Computed values

crystal, symmetry, system, functional, remark, result
Ca₃Rh₈In, R3m, -, AM05, -, density of electronic states g(E) within roughly 0.4 eV on either side of the Fermi level 1.083 states/eV per atom
Hf₂MoN₃, P6̄m2, -, HSE06, -, density of electronic states g(E) within roughly 0.4 eV on either side of the Fermi level 0.385 states/eV per atom
Zr₆Bi₂As, P31m, "Sb_Bi center, 1-in-6 replacement", HISS, -, density of electronic states g(E) within roughly 0.4 eV on either side of the Fermi level 0.559 states/eV per atom
Ir4Co2Ru3, Immm, -, AM05, -, density of electronic states g(E) within roughly 0.4 eV on either side of the Fermi level 1.059 states/eV per atom
BaZnSi, P6₃/mmc, "Ga_Si center, 25% Ga-doped", optB88-vdW, -, density of electronic states g(E) within roughly 0.4 eV on either side of the Fermi level 0.515 states/eV per atom
LaPd₄Sn₂, P4₂/mnm, -, r2SCAN+SOC, -, density of electronic states g(E) within roughly 0.4 eV on either side of the Fermi level 0.555 states/eV per atom
Pd₂CuSn, P4/mmm, -, AM05, -, density of electronic states g(E) within roughly 0.4 eV on either side of the Fermi level 0.413 states/eV per atom
YFeCo3B, P6/mmm, "O substituting for B, 1 in 6", r2SCAN+rVV10, -, density of electronic states g(E) within roughly 0.4 eV on either side of the Fermi level 0.676 states/eV per atom; spin polarization around the Fermi energy -44.95 %; net μ_spin per cell 33.65 μ_B; max. atomic spin moment m_s 2.925 μ_B
SmBi₂O₄Cl, P4/mmm, -, PBEsol, -, density of electronic states g(E) within roughly 0.4 eV on either side of the Fermi level 0.687 states/eV per atom; spin polarization around the Fermi energy 99.06 %; max. atomic spin moment m_s 4.964 μ_B
Sr₂N₂I, C2/c, -, HISS, -, density of electronic states g(E) within roughly 0.4 eV on either side of the Fermi level 0.149 states/eV per atom
Cu2GeS3, Imm2, "F substituting for S (next to 2 Cu and 2 Ge), 1 in 15", r²SCAN, -, density of electronic states g(E) within roughly 0.4 eV on either side of the Fermi level 0.265 states/eV per atom
FeRhNi₂, P4/mmm, "Cu_Fe center, 25% Cu-doped", r²SCAN, -, density of electronic states g(E) within roughly 0.4 eV on either side of the Fermi level 0.806 states/eV per atom; spin polarization around the Fermi energy -43.56 %; net μ_spin per cell 18.82 μ_B; max. atomic spin moment m_s 3.277 μ_B
Ba₂InGa₃Ge₄, P4̄m2, -, HSE06, -, density of electronic states g(E) within roughly 0.4 eV on either side of the Fermi level 0.267 states/eV per atom
HfTi₂C₂N, I4mm, "neutral v_C center (next to 4 Hf and 2 Ti), 30-atom supercell", r2SCAN+SOC, -, density of electronic states g(E) within roughly 0.4 eV on either side of the Fermi level 0.262 states/eV per atom
Ru3Ge7, Im-3m, "neutral Ru vacancy, 40-atom cell", SCAN, -, density of electronic states g(E) within roughly 0.4 eV on either side of the Fermi level 0.309 states/eV per atom
D019 WCo₃, P6₃/mmc, -, HSE06, -, density of electronic states g(E) within roughly 0.4 eV on either side of the Fermi level 0.354 states/eV per atom; spin polarization around the Fermi energy 12.49 %; max. atomic spin moment m_s 1.108 μ_B
Cs2TlMnCl6, Fm-3m, "neutral Tl-on-Cs antisite, 40-atom cell", HSE06, -, density of electronic states g(E) within roughly 0.4 eV on either side of the Fermi level 0.142 states/eV per atom; spin polarization around the Fermi energy 85.63 %; net μ_spin per cell 16 μ_B; max. atomic spin moment m_s 4.249 μ_B
Y₃Ni₇Ge₄, C2/m, "neutral Ni_Ge center (6-fold site), 28-atom supercell", r²SCAN, -, density of electronic states g(E) within roughly 0.4 eV on either side of the Fermi level 0.683 states/eV per atom
Mg₂LaNi₉, R3̄m, "neutral v_Ni center (site 2 of 3), 36-atom supercell", HSE06, "doubtful: the cells may be in different spin or electronic states, so their differences needn't come from the stated change", density of electronic states g(E) within roughly 0.4 eV on either side of the Fermi level 0.298 states/eV per atom; spin polarization around the Fermi energy -8.34 %; net μ_spin per cell 14.62 μ_B; max. atomic spin moment m_s 0.894 μ_B
YZrN2, P4/mmm, "neutral Y vacancy, 32-atom cell", HSEsol, -, density of electronic states g(E) within roughly 0.4 eV on either side of the Fermi level 0.149 states/eV per atom
AuAg₂SiSe₄, I4̄2m, "Al_Si center, 1-in-4 replacement", BLYP, -, density of electronic states g(E) within roughly 0.4 eV on either side of the Fermi level 0.507 states/eV per atom
A15 trimolybdenum silicide, Pm3̄n, -, SCAN+rVV10, -, density of electronic states g(E) within roughly 0.4 eV on either side of the Fermi level 0.435 states/eV per atom
PdAuSn₄, P4/mmm, "In_Sn center, 1-in-16 replacement", HSE06, -, density of electronic states g(E) within roughly 0.4 eV on either side of the Fermi level 0.349 states/eV per atom
Zr₃SiN, Cmcm, "Ge_Si center, 1-in-6 replacement", r²SCAN, -, density of electronic states g(E) within roughly 0.4 eV on either side of the Fermi level 0.445 states/eV per atom